Calculated properties

According to r2SCAN, LaAg3O4 (Pm-3n, cubic) has a D_calc of 7.64 g/cm³, a cohesive energy E_c of 4.23 eV atom⁻¹ and a Fermi-level density of states of 0.383 per eV per atom.